cubic UNi4Zn [F-43m], Hf replacing U (Hf_U), 1-in-4 replacement | PET-MAD-S 1.6 (machine-learned potential) | energy of substitution -0.64 eV
Ru2O5 [C2/c], F substituting for O (site 2 of 3), 1 in 20 | BLYP (remark: doubtful: it includes the strain energy of another functional's geometry) | energy of substitution -1.35 eV